Crystal  Space group  Functional  Formation energy from the elements [eV per atom]
SrGeF6 (strontium hexafluorogermanate)  R-3m  PET-MAD-S 1.6 (machine-learned potential)  -3.4